Calculated properties

At the r2SCAN on HSE06 geometries level, a pair made of a hafnium-for-aluminum substitution and a hafnium-for-aluminum substitution in alpha-aluminium oxide (charge +1, spin 1/2, about D3 symmetry, nucleus: Al with 6 O at 1.84 to 1.97 Å, 3.27 Å from the atom with the most spin, mean of 6 alike) shows a ²⁷Al quadrupolar coupling constant of 2.17 MHz and a spin-up minus spin-down electron count in the atom's Voronoi cell of 0.000 electrons.
According to PBEsol on HSE06 geometries, a pair made of a silicon-for-aluminum substitution and an oxygen-for-nitrogen substitution in aluminium nitride (charge +1, spin 1/2, about Cs symmetry, nucleus: Al with 1 O at 1.82 Å and 3 N at 1.86 to 1.89 Å, 3.35 Å from the atom with the most spin, mean of 2 alike) (remark: this charge is never the stable one) has a ²⁷Al quadrupolar coupling constant of 6.16 MHz and a spin-up minus spin-down electron count in the atom's Voronoi cell of 0.011 electrons.